First-principles data

| Compound | System | Method | Remark | E_f(V_Si) [eV] | Energy required to form a Si self-interstitial [eV] |
|---|---|---|---|---|---|
| Si self-diffusion along the Σ9 (114)[1-10] symmetric tilt grain boundary in diamond-cubic Si | q = 0 e | HSE06 | not checked against measurements | 2.86 | 2.41 |